First-principles data

With DFT-r2SCAN, we obtain for tetragonal NaCsF2 in P4/nmm a mass per unit volume of 4.11 g/cc, an energy relative to competing phases of 21 meV per atom and an atomisation energy per atom of 3.76 eV per atom.
With DFT-PBE, we obtain for cubic Mg3Gd in Pm-3m a shear modulus of 16 GPa and a modulus of elasticity of 42 GPa.
With G0W0@r2SCAN, we obtain for rhombohedral YLaGeBr2 in R3m a minimum over k of Ec(k) − Ev(k) in r2SCAN-based G0W0 of 1.06 eV and a r2SCAN-based G0W0 direct–fundamental gap difference of 0.24 eV.
With DFT-r2SCAN, we obtain for orthorhombic AlAuLa in Pnma a magnetization M of 0.00 μB/atom.
Calculations on N2H2S3Cl4 in C2 with r2SCAN+D4 yield a magnetization M of 0.00 μB/atom.
With DFT-r2SCAN, we obtain for cubic MnCoO3 in Im-3 a mass per unit volume of 5.89 g/cc and an atomisation energy per atom of 4.83 eV per atom.
With DFT-HSE06, we obtain for triclinic NaSb4F13 in P1 a calculated electronic band gap of 5.65 eV.
With r2SCAN+rVV10, we obtain for Cs2Sn2S5 in C2/c a calculated electronic band gap of 2.31 eV.
Calculations on TmAuSi in P63/mmc with DFT-PBE (remark: 4f moments left out) yield a magnetization M of 0.00 μB/atom.
With DFT-HSE06, we obtain for orthorhombic NiK2P2 in Pnma a calculated minimum direct band gap of 1.89 eV.
With DFT-HSE06, we obtain for monoclinic chloryl fluoride in Cm a calculated electronic band gap of 4.46 eV.
With r2SCAN+U, we obtain for hexagonal Mn3Ni2O8 in P63mc a V/N of 10.1 Å³ per atom.
With DFT-HSE06, we obtain for rhombohedral LaLiTeF2 in R-3m a V/N of 19.0 Å³ per atom.
With r2SCAN+rVV10, we obtain for AcSbTe in Pnma a mass per unit volume of 7.73 g/cc, an atomisation energy per atom of 4.55 eV per atom and a N(EF) of 0.01 per eV per atom.
With DFT-r2SCAN, we obtain for Ti2Ru4SiB in P4/mmm a magnetization M of 0.00 μB/atom.
With DFT-r2SCAN, we obtain for orthorhombic CoCsO2 in Cmcm a calculated minimum direct band gap of 1.09 eV.